First-principles data

1. CsBeF3 (cesium beryllium fluoride) in P212121, (001) surface plane, film thickness 12.9 Å: HISS+SOC calculated smallest direct gap 9.250 eV
2. In7As3Sb4 in C2/m, Hg substituting for In (next to 1 As and 5 Sb), 1 in 21: HSE06 density of states within about 0.4 eV of the Fermi level 0.414 states/eV per atom
3. double perovskite Ca2ScOsO6, (010) surface plane, film thickness 8.4 Å: HSE06 (remark: not the ground state) ionization energy 5.67 eV
4. Ti2ZrMoSe8 (titanium zirconium molybdenum selenide) in C2/m: r2SCAN+rVV10 lattice constant a 12.30 Å, lattice constant b 7.166 Å, lattice constant c 6.200 Å, density 5.559 g/cm³, mean distance to the nearest neighbour 2.569 Å, β of the conventional cell 90.22 °
5. Sc5RhAu4 intermetallic in P4/mmm, (110) surface plane, film thickness 4.7 Å: r2SCAN+SOC density of states within about 0.2 eV of the Fermi level 0.804 states/eV per atom
6. W3MoSSe7 in Pm, neutral vacancy on the tungsten sublattice (site 2 of 3), relative to the pure elements, supercell of 24 atoms: r2SCAN+rVV10 formation energy 4.98 eV
7. YAuCuIn intermetallic in F-43m, (110) surface plane, film thickness 4.8 Å: HSE06 density of states within about 0.2 eV of the Fermi level 0.365 states/eV per atom
8. TaW3S3Se5 in Cm, neutral vacancy on the selenium sublattice (site 1 of 5), relative to the pure elements, supercell of 24 atoms: r2SCAN+rVV10 formation energy 3.46 eV